Calculated properties

With DD-PBE0 on r²SCAN geometries, we obtain for an extra Co atom in porous organosilicate dielectric (SiCOH) with 2 CH3 : 3 Si (charge +2, Fermi level at mid-gap, mean over cells' lowest sites) (remark: not checked against measurements; the glass is a bond-switching model) a solution energy relative to a free Co atom of -1.37 eV.